Calculated properties

compound	symmetry	system	functional	remark	result
S diffusion along the Σ3 (112)[1-10] symmetric tilt grain boundary in fcc Rh	-	-	r2SCAN	this method missed its lab check	energy of the substitutional S above the most stable state of S there 0.44 eV; energy of the pair of substitutional S and a vacancy on Rh sites above the most stable state of S there 1.21 eV; energy of the S interstitial or interstitialcy above the most stable state of S there 0.00 eV
(101)-oriented alpha-cristobalite SiO₂ with 4.9 Q3 Si-OH surface sites per nm²	-	band of the O-H stretch of OH bonded to Si (one mode per cell) at the reacting site before the step O-SiMe3* + AlMe2(OiPr) → O-AlMe(OiPr)* + SiMe4 (earlier: SiMe3(NMe2) binds at O-H and loses NMe2 as HNMe2), cell area 1.6 nm²	r2SCAN+rVV10	such values missed their lab check in r2SCAN+rVV10	harmonic wavenumber 3783 cm-1; anharmonic wavenumber (Morse estimate) 3595 cm-1; harmonic wavenumber with D in place of H 2755 cm-1
β-Si3N4(0001) with 6.0 NH2 and 6.0 NH per nm²	-	reaction N-Ti(NH2)(NMe2)2* + NH3 → N-Ti(NH2)2(NMe2)* + HNMe2 (co-reactant's ligand exchange; following N-H* + Ti(NMe2)4 → N-Ti(NMe2)3* + HNMe2 and then N-Ti(NMe2)3* + NH3 → N-Ti(NH2)(NMe2)2* + HNMe2; the grafted Ti is bonded to one NH of the surface), 1.50 nm² cell	r2SCAN+rVV10	-	highest occupied level of the slab (after the step, with any gaseous product gone, relative to vacuum) -4.26 eV; lowest unoccupied level of the slab (after the step, with any gaseous product gone, relative to vacuum) -1.45 eV; change in the cell's outward dipole (after the step, with any gaseous product gone, from the surface before the step) 0.10 e Å
a-In–Ga–Zn–O with cation ratio In:Ga:Zn = 3:2:1	-	O atom (bonded to 1 In, 1 Ga and 1 Zn; 2.92 Å from the defect) at an O vacancy holding one H (charge -1; as H on metal; the missing O was bonded to 2 In and 2 Ga; nearest metals Ga at 1.7 Å, Ga at 1.9 Å, In at 2.9 Å, In at 3.4 Å and In at 3.4 Å)	HSE06 on r2SCAN geometries	such values missed their lab check; a learned potential made the glass; it may ionize in a larger cell; metals trap two of the electrons, and in HSE06 such forms are almost never as stable as charge +1; includes a lasting rearrangement of the glass	quadrupole coupling C_Q of ¹⁷O 4.00 MHz
fluorinated m-ZrO₂(1̄11), F areal density 18.0 × 10¹⁴ cm⁻²	-	reaction ZrI3* + F* + HI(g) → ZrI4* + HF(g) at a top Zr atom (originally bonded to 6 F; already out on the surface, 6.4 Å from its lattice site), on a reconstructed surface, cell area 1.33 nm²	RPBE//r2SCAN+rVV10	not checked against measurements; a state may be metastable; includes a rearrangement of the surface; the surface has many rebuilt forms, and lower ones may exist; the surface is metastable, as it has a lower form	reaction energy of the ligand's uptake 0.82 eV
Ge(100)-(2×1), with one H on each dimer atom	-	reaction Ge-H* + InMe3 → Ge-Me* + InHMe2 (ligand's swap with surface hydrogen), 1.28 nm² cell	transition-state theory on ωB97M-V//r2SCAN+rVV10	not checked against measurements	log10 of the rate constant of crossing the barrier in s⁻¹ (from the adsorbed state, 300 °C) -0.6; log10 of the rate constant of crossing the barrier in s⁻¹ (from the adsorbed state, 400 °C) 1.3
B–N bond breaking in the BN model cluster B(NH₂)₂–NHB(NH₂)₂ by H₃PO₄ in water	-	1 M etchant, 3 more waters treated explicitly, associative channel	LC-ωPBE-D3(BJ)/SMD//B3LYP-D4	this method missed its lab check	Gibbs energy of the third intermediate relative to the separated reactants (adduct, 25 °C) -44.7 kJ/mol; Gibbs energy of the fourth transition state relative to the separated reactants (B-N breaks, 25 °C) -6.0 kJ/mol; Gibbs energy of the product complex relative to the separated reactants (25 °C) -106.8 kJ/mol
coherent Si₀.₅Ge₀.₅/Si(001) heterostructure with Si₀.₅Ge₀.₅ strained to the substrate	-	Si atom (bonded to 3 Si at 2.33 to 2.35 Å and 1 Ge at 2.38 Å; 3.0 Å from the defect's centre; 0.7 Å into the Si0.5Ge0.5 from the interface) at interstitial H (charge +1; at the interface) in a stack	HSE06	one small model of the interface	intrinsic-atomic-orbital (IAO) charge of Si (ground state) 0.01 e
a-In–Ga–Zn–O with cation ratio In:Ga:Zn = 1:3:6	-	Zn atom (bonded to 4 O; 2.81 Å from the defect) at an O vacancy holding one H (charge +1; as H on metal; the missing O was bonded to 1 Ga and 3 Zn; nearest metals Ga at 1.8 Å, Zn at 2.0 Å, Zn at 2.3 Å, Zn at 2.8 Å and Ga at 3.4 Å)	r2SCAN	not checked against measurements; a learned potential made the glass; without the cell's charged background, about 0.2 eV higher per unit of positive charge; with the core hole its sign may differ	initial-state Zn 1s binding-energy shift (relative to its element's mean in the defect-free film) 0.22 eV; initial-state Zn 1s binding-energy shift (relative to the same atom without the defect) 0.19 eV
Co	Fm-3m	Ar migration by the interstitial mechanism, ferromagnetic	PBEsol + harmonic transition-state theory on rescaled RPBE geometries and vibrations	not checked against measurements; the small cell strains the interstitial, raising its energy; the small cell strains the saddle, raising its energy; most of the impurity would be trapped at vacancies, so a measured diffusivity would be lower	log10 of the diffusivity in m²/s (100 °C) -11.4; log10 of the diffusivity in m²/s (400 °C) -9.1; log10 of the diffusivity in m²/s (800 °C) -8.2; activation energy of diffusion (Arrhenius slope at 400 °C) 0.38 eV; log10 of the diffusion prefactor D0 in m²/s (400 °C) -6.2
RuSi	Pm3̄m	Nb diffusion by exchange with a vacancy, Si-site substitutional–vacancy pair, vacancy also on the Si site	r2SCAN	-	Bader charge of Nb (at the transition state) 1.35 e; magnetic moment of Nb (at the transition state) 0 μB; relaxation volume (at the transition state) 7.8 Å³; shortest Nb-Ru distance (at the transition state) 2.30 Å; shortest Nb-Si distance (at the transition state) 2.92 Å
a-Ga-Zn-O (cation ratio Ga:Zn = 1:2)	-	O atom (neighbours Zn at 1.89 Å (which has 3 O), Zn at 1.98 Å (4 O), Zn at 2.08 Å (4 O), Zn at 2.12 Å (4 O)), pristine structure from quench run 4, 1 eV line broadening, absolute energy scale set by the measured peak of ZnO	r2SCAN with half a core hole	such values missed their lab check; a learned potential made the glass	onset of the O K-edge absorption (where the cross-section reaches 0.25 Mb) 531.62 eV; centroid of the O K-edge absorption (over 528 to 548 eV) 538.93 eV; peak energy of the O K-edge absorption (1st of 4 peaks) 534.2 eV; peak energy of the O K-edge absorption (2nd of 4 peaks) 536.8 eV; peak energy of the O K-edge absorption (3rd of 4 peaks) 541.8 eV; peak energy of the O K-edge absorption (4th of 4 peaks) 545.8 eV
OH-covered monoclinic HfO₂(1̄11) (2.3 terminal OH nm⁻², 2.3 bridging OH nm⁻²)	-	band of the bend of OH bonded to two Hf (the 3rd highest in wavenumber of 4 such; one mode per cell) at the reacting site after the step (O)2HfCl2* + H2O → (O)2HfCl(OH)* + HCl (earlier: HfCl4 binds at O-H and loses Cl as HCl, then the grafted group loses Cl as HCl to another O-H), cell area 1.3 nm²	PBEsol	such values missed their lab check in r2SCAN+rVV10; the product may have lower forms	harmonic wavenumber 875 cm-1
amorphous SiO₂ film with TiN(001) top and bottom electrodes and 1.7 × 10¹⁴ cm⁻² of extra oxygen	-	Ti atom (bonded to 1 H at 1.74 Å and 6 N at 2.13 to 2.19 Å; bonded to the added H; 2.2 Å into the electrode from the electrode's outer plane) at interstitial H (3.2 Å into the electrode from the electrode's outer plane) in a stack	r2SCAN ΔSCF	atoms' shifts narrowly missed their lab check; one small model of the interface	core-level Ti 2p3/2 binding energy (from the Fermi level, calibrated to one measured line) 454.91 eV; core-level Ti 2p binding-energy shift (relative to the mean line inside the electrode without the defect) -0.18 eV
OSn	P4/nmm	litharge structure, in tension along [001], other stresses relaxed	r2SCAN+rVV10	-	strain energy (at 10% tensile strain) 12.5 meV/atom; strain energy (at 10.6% tensile strain) 13.7 meV/atom; strain energy (at 11.2% tensile strain) 15.0 meV/atom; strain energy (at 11.9% tensile strain) 16.2 meV/atom; strain energy (at 12.5% tensile strain) 17.7 meV/atom; strain energy (at 13.1% tensile strain) 18.8 meV/atom
near-interface Si vacancy in Si₃N₄/Si(111)	-	7.0 Å past interface 1 into silicon, position bonded to 4 Si, electron chemical potential at the Si VBM, atomic chemical potential from Si	HSE06	one site in one model; a nearby site is lower; a lower state of another sort isn't counted; not converged with the cell's size; not checked against measurements	formation energy (charge -2) 6.02 eV